Ti-doped polar orthorhombic ZrO<sub>2</sub> (Pca2₁) with Ti on 12.5% of cation sites, (001) layer biaxially strained by -2%, one Zr<sub>28</sub>Ti<sub>4</sub>O<sub>64</sub> quasirandom cell, no configurational averaging | r2SCAN (remark: not checked against measurements) | lattice constant a: 5.189 Å | lattice constant b: 4.929 Å | lattice constant c: 5.121 Å
reaction Co(iPr-amd)* + H* → Co* + HiPr-amd* on Al/Co-terminated CoAl(110), HiPr-amd: N,N'-diisopropylacetamidine, iPr-amd: N,N'-diisopropylacetamidinate | r2SCAN+rVV10//rev-vdW-DF2 (remark: this method puts whole depositions too far uphill; the energy of spin polarization is rev-vdW-DF2's; the program warned about an electronic state; the slab's lower magnetic state isn't used) | reaction energy (each species adsorbed separately): 0.82 eV
Si<sub>27</sub>C<sub>18</sub>O<sub>45</sub>H<sub>54</sub> model of organosilicate glass (SiCOH) with a methyl-to-silicon ratio of 2:3, one triplet O2 molecule, at the migration bottleneck of one glass model, centred 1.87 Å from the nearest atom before gas insertion, tightest contact 2.54 Å from guest O to host H | r2SCAN+rVV10 (remark: not checked against measurements; the glass is a bond-switching model; the search can miss sites where the gas takes an electron or reacts; what the saddle joins is unconfirmed) | barrier to permeation (highest point of the easiest path through the glass, relative to the free gas): -0.07 eV | barrier to diffusion (highest point of the easiest path through the glass, relative to the lowest site): 0.15 eV | zero-point correction to the barrier to permeation: 0.02 eV
InGaZnO<sub>4</sub> in a low-density amorphous state at 5.53 g/cm³, Ga atom (bonded to 4 O at 1.78 to 1.90 Å), defect-free, melt-quenched sample 5 | r2SCAN with semicore states (remark: such values missed their lab check; a learned potential made the glass) | quadrupole coupling C_Q of ⁷¹Ga: 19.3 MHz